Computed values

IrCo$_{5}$Ni(100) in I4mm, #107, thickness t = 6.3 Å by DFT-PBEsol -> density of states within about 0.2 eV of the Fermi level 1.235 states/eV per atom, spin polarisation near the Fermi level -49.05 %, largest spin moment on one atom 1.916 μB
HfSc$_{5}$Rh$_{4}$In$_{6}$ in Amm2, #38 by vdW-DF-C09 -> calculated band gap 0.00 eV
NbFePd14 in P4/mmm, Au on the Pd site (AuPd) (site 4 of 5), site fraction 1/28 by HSE12s -> density of states within about 0.4 eV of the Fermi level 0.487 states/eV per atom, spin polarisation near the Fermi level -25.03 %, net spin moment of the cell 10.29 μB, largest spin moment on one atom 4.032 μB
orthorhombic CuGeO$_{3}$, bismuth at the copper position, site fraction 1/6 by SCAN+rVV10 (remark: not the ground state) -> net spin moment of the cell 4 μB, largest spin moment on one atom 0.664 μB
Ni$_{3}$Bi$_{2}$Te$_{2}$(001) in C2/m, #12, thickness t = 11.5 Å by r²SCAN+rVV10 -> density of states within about 0.2 eV of the Fermi level 0.608 states/eV per atom
NiFe2Se4, (001) film, about 10 Å thick by DFT-PBEsol -> lattice constant a 3.473 Å, lattice constant b 12.05 Å, mean distance to the nearest neighbour 2.304 Å, height between the outermost atoms 9.958 Å
TiTaO4 in P21/c, neutral Ta-on-Ti antisite, 36-atom cell by DFT-r2SCAN -> mean outward shift of the defect site's first shell of neighbours -0.061 Å, largest shift of a host atom 0.120 Å
ordered InAs$_{0.2}$Sb$_{0.8}$(010) in Imm2, #44, thickness t = 11.4 Å by DFT-PBEsol -> surface energy 0.47 J/m²
Mg3BN3 in P4/mmm by HSE12s -> calculated widest gap near the Fermi level 1.275 eV, calculated gap between filled and empty levels 1.275 eV
Sr$_{2}$MnZnO$_{2}$S$_{2}$ in Cm, #8, gallium at the zinc position, site fraction 1/4 by DFT-PBEsol -> calculated gap between filled and empty levels 0.000 eV
NiAl$_{5}$ in P4/mmm, #123 by DFT-r2SCAN -> formation energy -0.21 eV per atom
Ir$_{2}$CoNi in I-4m2, #119 by HSEsol -> density of states within about 0.2 eV of the Fermi level 0.689 states/eV per atom, mean Fermi velocity 4.682 10⁵ m/s